First-principles data

## amorphous In-Ga oxide (In:Ga = 1:5), Ga atom (bonded to 4 O; 3.71 Å from the defect) at an O vacancy (charge +2; the missing O was bonded to 1 In and 2 Ga; nearest metals Ga at 1.9 Å, In at 2.2 Å, Ga at 2.3 Å, Ga at 3.2 Å and Ga at 3.3 Å)
r2SCAN results
remark: not checked against measurements; a learned potential made the glass; without the cell's charged background, about 0.2 eV higher per unit of positive charge; with the core hole its sign may differ
initial-state Ga 1s binding-energy shift (relative to its element's mean in the defect-free film): -0.03 eV
initial-state Ga 1s binding-energy shift (relative to the same atom without the defect): 0.15 eV

## amorphous In-Ga-Zn-O (In:Ga:Zn = 1:4:1), Ga atom (with a share of the trapped electrons; neighbours O at 1.85, 1.87 and 1.96 Å; nearest metal Ga at 2.42 Å; 1.59 Å from the defect) at an O vacancy holding one H (charge -1; as H on metal; the missing O was bonded to 3 Ga; nearest metals Ga at 1.6 Å, Ga at 1.7 Å, Ga at 2.1 Å, Ga at 3.4 Å and Ga at 3.5 Å)
r2SCAN results
remark: not checked against measurements; a learned potential made the glass; metals trap two of the electrons, and in HSE06 such forms are almost never as stable as charge +1; without the cell's charged background, about 0.2 eV higher per unit of positive charge; with the core hole its sign may differ
initial-state Ga 1s binding-energy shift (relative to its element's mean in the defect-free film): -0.36 eV
initial-state Ga 1s binding-energy shift (relative to the same atom without the defect): -0.20 eV

## amorphous Ga2O3, Ga atom (with a share of the trapped electrons; neighbours O at 1.89, 1.96, 1.97 and 2.17 Å; nearest metal Ga at 2.78 Å; 1.66 Å from the defect) at an O vacancy (charge 0; the missing O was bonded to 3 Ga; nearest metals Ga at 1.4 Å, Ga at 1.7 Å, Ga at 2.5 Å, Ga at 3.3 Å and Ga at 3.4 Å)
r2SCAN results
remark: not checked against measurements; a learned potential made the glass; with the core hole its sign may differ
initial-state Ga 1s binding-energy shift (relative to its element's mean in the defect-free film): 0.41 eV
initial-state Ga 1s binding-energy shift (relative to the same atom without the defect): 0.18 eV

## a-GaZnO (Ga:Zn = 5:1), Ga atom (bonded to 4 O; 3.05 Å from the defect) at interstitial H (charge -1; as a hydroxyl; nearest metals Zn at 2.5 Å, Ga at 2.5 Å, Zn at 2.6 Å, Ga at 2.8 Å and Ga at 3.0 Å)
r2SCAN results
remark: not checked against measurements; a learned potential made the glass; metals trap two of the electrons; without the cell's charged background, about 0.2 eV higher per unit of positive charge; with the core hole its sign may differ
initial-state Ga 1s binding-energy shift (relative to its element's mean in the defect-free film): -0.21 eV
initial-state Ga 1s binding-energy shift (relative to the same atom without the defect): 0.06 eV

## a-GaZnO (Ga:Zn = 2:1), Ga atom (bonded to 4 O; 3.47 Å from the defect) at an O vacancy holding one H (charge +1; as H on metal; the missing O was bonded to 3 Ga; nearest metals Ga at 1.6 Å, Ga at 2.2 Å, Ga at 2.7 Å, Zn at 3.2 Å and Ga at 3.5 Å)
r2SCAN results
remark: not checked against measurements; a learned potential made the glass; without the cell's charged background, about 0.2 eV higher per unit of positive charge; with the core hole its sign may differ
initial-state Ga 1s binding-energy shift (relative to its element's mean in the defect-free film): 0.32 eV
initial-state Ga 1s binding-energy shift (relative to the same atom without the defect): 0.18 eV